DFT results

crystal & case & method & remark & Fermi contact term for ⁶⁹Ga [MHz] & axial hyperfine coupling constant b of ⁶⁹Ga (with A∥ = a + 2b) [MHz] \\
\hline
gallium nitride (GaN) & pair made of a Ca dopant on a Ga site and a Sc dopant on a Ga site, charge +1, spin 1, about Cs symmetry, nucleus: Ga with 4 N at 1.92 to 1.96 Å, 1.96 Å from the atom with the most spin, mean of 2 alike & DFT-HSE06 & the isotropic part lacks core polarization & -49.9 & 0.89 \\